DFT results

Within band alignment (HSE06, as a correction to r2SCAN+rVV10), the (11-20) tricalcium tellurate surface (R-3, rhombohedral) (remark: from the mean of two faces 0.8 eV apart; about 1.5 eV more on a face of like energy) is found to have an E_CBM − E_CBM(CdTe) for the most stable facet in HSE06 of 2.86 eV.
A carbon interstitial defect (Cᵢ) in Ga₄GeSb₂Se (I-42m, tetragonal) was studied in the study of a defect (r2SCAN, against HSE06's band edges), where its defect formation energy at mid-gap under the most favorable growth conditions equals 3.51 eV and its interstitial E_f at E_F = E_g/2 (elemental chemical potential) equals 3.51 eV.
Bi₆InLa₁₇O₃₆ (P1, triclinic) was studied in r2SCANh, where its calculated band gap equals 3.79 eV.
Within r²SCAN, Ga5As3Se3 (Pmm2) is found to have a net magnetic moment μ of 0.00 μB/atom.